{"compound": "cesium lithium thallium chloride Cs2LiTlCl6", "space_group": "Fm-3m, cubic", "system": "+0.5% (001) biaxial strain", "method": "DFT-r2SCAN", "calculated energy gap [eV]": 2.0}
{"compound": "Ca3Se2Te", "space_group": "P-3m1, trigonal", "method": "DD-PBE0", "calculated energy gap [eV]": 2.5}
{"compound": "K2ThSb2", "space_group": "P-3m1", "method": "HISS+SOC", "calculated energy gap [eV]": 1.1}
{"compound": "zincblende beryllium selenide", "space_group": "F-43m, cubic", "system": "+1.6% (110) biaxial strain", "method": "DD-RSH-CAM", "calculated energy gap [eV]": 3.9, "measured": "unstrained BeSe (F-43m): band gap = 4.2 eV"}
{"compound": "B1 gallium(III) phosphide", "method": "DFT (LDA)", "calculated energy gap [eV]": 0.0, "measured": "GaP (F-43m): band gap = 2.24 eV (p-type)"}
{"compound": "BaO2 (barium dioxide)", "space_group": "C2/m, monoclinic", "system": "keeping the SrO2 lattice", "method": "DFT-HSE06", "calculated energy gap [eV]": 3.6}
{"compound": "lutetium aluminum tantalum oxide LuAlTa2O8", "space_group": "Cmmm, orthorhombic", "method": "mBEEF", "calculated energy gap [eV]": 2.9}
{"compound": "francium potassium fluoride FrK2F3", "space_group": "P-3m1, trigonal", "system": "under uniaxial strain of +2.4% in the [0001] direction", "method": "DFT-PBEsol", "calculated energy gap [eV]": 5.2}
{"compound": "titanium gold chloride TiAuCl6", "space_group": "P-1, triclinic", "method": "HSE06+D3(BJ)", "remark": "doubtful", "calculated energy gap [eV]": 0.8}
{"compound": "Al2Si2O7", "space_group": "C2/m, monoclinic", "method": "DFT-r2SCAN", "calculated energy gap [eV]": 6.2}
{"compound": "beta-cristobalite-type GeO2", "space_group": "I-42d", "method": "DD-RSH-CAM", "calculated energy gap [eV]": 8.4, "measured": "GeO2 (rutile, P42/mnm): band gap = 4.68 eV"}
{"compound": "Cr2TiSiC4", "space_group": "P3m1, trigonal", "method": "PBEsol+DMFT", "calculated energy gap [eV]": 0.0}
{"compound": "zinc mercury oxide ZnHgO2", "space_group": "C2/c, monoclinic", "system": "-3% (001) biaxial strain", "method": "DD-PBE0", "calculated energy gap [eV]": 2.2}
{"compound": "sodium barium silver bromide NaBa2AgBr6", "space_group": "R3, rhombohedral", "method": "DFT-HSE06", "calculated energy gap [eV]": 4.4}
{"compound": "Ca2Sr2SiGeO8", "space_group": "C2, monoclinic", "method": "r2SCAN+D3(BJ)", "calculated energy gap [eV]": 4.6}
{"compound": "Mo4Si2CN", "space_group": "P-3m1, trigonal", "method": "HISS", "calculated energy gap [eV]": 0.0}